Simulation summary

a collision-limit estimate on r2SCAN-D4//PBE0-D3(BJ) predicts that the gas-phase reaction [Ge(OiPr)2]2 → 2 Ge(OiPr)2 (remark: not checked against measurements; at the collision or kT/h limit) has a log10(k∞,max/s⁻¹) at 400 °C of 13.1.

a collision-limit estimate on PBE0-D3(BJ) predicts that the gas-phase reaction PdCl2(cod) → PdCl(cod) + Cl (cod: 1,5-cyclooctadiene) (remark: not checked against measurements) has a log10(k∞,max/s⁻¹) at 200 °C of -13.7, a log10(k∞,max/s⁻¹) at 300 °C of -8.2 and a log10(k∞,max/s⁻¹) at 400 °C of -4.3.

a collision-limit estimate on ωB97M-V//PBE0-D3(BJ) gives the gas-phase reaction BBr3(NHMe2) → BBr3 + HNMe2 (remark: not checked against measurements) a log10(k∞,max/s⁻¹) at 200 °C of 3.0, a log10(k∞,max/s⁻¹) at 300 °C of 5.8 and a log10(k∞,max/s⁻¹) at 400 °C of 7.7.

a collision-limit estimate on PBE0-D3(BJ) predicts that the gas-phase reaction ZnH(tBu) → ZnH + tBu (remark: not checked against measurements) has a log10(k∞,max/s⁻¹) at 200 °C of -6.5, a log10(k∞,max/s⁻¹) at 300 °C of -2.1 and a log10(k∞,max/s⁻¹) at 400 °C of 0.9.

a collision-limit estimate on CCSD(T)//PBE0-D3(BJ) gives the gas-phase reaction YCp2(NH2) → YCp2 + NH2 (remark: not checked against measurements; the program warned about an electronic state) a log10(k∞,max/s⁻¹) at 200 °C of -27.9, a log10(k∞,max/s⁻¹) at 300 °C of -19.8 and a log10(k∞,max/s⁻¹) at 400 °C of -14.2.

a collision-limit estimate on ωB97M-V//PBE0-D3(BJ) predicts that the gas-phase reaction ScCp3 → ScCp2 + Cp (remark: not checked against measurements) has a log10(k∞,max/s⁻¹) at 200 °C of -11.0, a log10(k∞,max/s⁻¹) at 300 °C of -5.5 and a log10(k∞,max/s⁻¹) at 400 °C of -1.6.

a collision-limit estimate on r2SCAN-D4//PBE0-D3(BJ) gives the gas-phase reaction ZrH(NMe2)3 → Zr(NMe2)3 + H (remark: not checked against measurements) a log10(k∞,max/s⁻¹) at 200 °C of -17.8, a log10(k∞,max/s⁻¹) at 300 °C of -11.8 and a log10(k∞,max/s⁻¹) at 400 °C of -7.6.

a collision-limit estimate on r2SCAN-D4//PBE0-D3(BJ) predicts that the gas-phase reaction [V(OEt)4]2 → 2 V(OEt)4 (remark: not checked against measurements; a ground state's spin is unsure; at the collision or kT/h limit) has a log10(k∞,max/s⁻¹) at 400 °C of 13.1.